DFT results

MACE-MPA-0 (machine-learned potential) run on ScTaO4 (I41/a) (remark: doubtful: the cell is unstable against strain in DFT) finished: c11 = -394.2 GPa, c12 = 853.4 GPa, c13 = 52.98 GPa, c33 = 194.5 GPa, c44 = -49.16 GPa
SevenNet-l3i5 (machine-learned potential) run on PbS2Zn (R-3m) finished: c11 = 65.33 GPa, c12 = 80.09 GPa, c13 = 48.88 GPa, c33 = 116.6 GPa, c44 = 15.99 GPa
PET-OMat-S (machine-learned potential) run on PtFe (Pm-3m), on the lattice of CoFe finished: c11 = 351.8 GPa, c12 = 642.5 GPa, c44 = 292.6 GPa
PET-OMat-S+D3(BJ) (machine-learned potential) run on indium sesquioxide (In2O3) (P-3m1) finished: c11 = 248.1 GPa, c12 = 154.6 GPa, c13 = 106.3 GPa, c33 = 109.8 GPa, c44 = 56.00 GPa
PBE run on CsCl-type IrTi (remark: doubtful: the cell is unstable against strain in DFT) finished: c11 = 42.38 GPa, c12 = 307.8 GPa, c44 = 81.60 GPa
MACE-MPA-0 (machine-learned potential) run on CoIr3Ni2Si3 (P3m1) finished: c11 = 273.4 GPa, c12 = 210.3 GPa, c13 = 160.2 GPa, c33 = 226.1 GPa, c44 = -39.21 GPa
MACE-MPA-0 (machine-learned potential) run on BiGaN2 (R-3m) finished: c11 = 127.6 GPa, c12 = 169.0 GPa, c13 = 97.36 GPa, c33 = 299.3 GPa, c44 = 54.27 GPa
PET-OMAD-S (machine-learned potential) run on P3TlY2 (P-6m2) finished: c11 = 116.1 GPa, c12 = 51.00 GPa, c13 = 41.35 GPa, c33 = 156.8 GPa, c44 = -53.90 GPa
MACE-MPA-0 (machine-learned potential) run on Cd2RhW (Fm-3m), on the lattice of MnRhCd2 finished: c11 = 144.9 GPa, c12 = 150.4 GPa, c44 = 115.0 GPa
SevenNet-0 (machine-learned potential) run on Ba2TlReO6 (Fm-3m) finished: c11 = 124.1 GPa, c12 = 27.09 GPa, c44 = -13.74 GPa
MACE-MPA-0 (machine-learned potential) run on AlIr2W (Fm-3m) finished: c11 = 92.13 GPa, c12 = 350.3 GPa, c44 = -81.01 GPa
r2SCAN run on Co2Sc (Fd-3m) (remark: doubtful) finished: c11 = 112.6 GPa, c12 = 149.2 GPa, c44 = 31.82 GPa
PET-OMat-S (machine-learned potential) run on InMnNiPd (F-43m) finished: c11 = 116.3 GPa, c12 = 127.0 GPa, c44 = 63.31 GPa
PBE run on copper (Cu) (I4/mmm) (remark: doubtful: the cell is unstable against strain in DFT) finished: c11 = 122.8 GPa, c12 = 151.6 GPa, c13 = 131.1 GPa, c33 = 165.8 GPa, c44 = 86.13 GPa
PET-OMat-S (machine-learned potential) run on Ba3NiOP2 (P4/mmm) finished: c11 = 57.60 GPa, c12 = 21.59 GPa, c13 = 16.92 GPa, c33 = 132.8 GPa, c44 = -1.86 GPa
MACE-MPA-0 (machine-learned potential) run on LuO3Y (R-3c) finished: c11 = -1914 GPa, c12 = 2347 GPa, c13 = 65.56 GPa, c33 = 172.5 GPa, c44 = 55.09 GPa